Computed values

1. V2MoO6 (P42/mnm): PBEsol minimum optical phonon frequency ω<sub>min</sub> at the Γ point (imaginary modes negative) 79.88 cm^-1
2. IrPd<sub>3</sub> (I4/mmm), (100)-oriented surface, 7.8 Å slab: MS-B86bl (remark: doubtful: it includes the strain energy of another functional's geometry) specific surface energy 1.95 J m-2
3. Pt7Ag5 (C2/m), neutral Ag vacancy (site 3 of 3), 36-atom cell, Ag-rich: r²SCAN formation energy E<sub>f</sub> 0.87 eV
4. In<sub>4</sub>As<sub>3</sub>Sb (Pmm2), In-site Ge (Ge<sub>In</sub>) (next to 4 As), 1/16 substitution: r²SCAN (remark: doubtful: the k-mesh, or the interpolation on it, may be too coarse) unit-cell parameter a 4.408 Å, unit cell dimension b 8.787 Å, c-axis length 6.190 Å, average distance from the dopant site to its 4 nearest neighbors 2.522 Å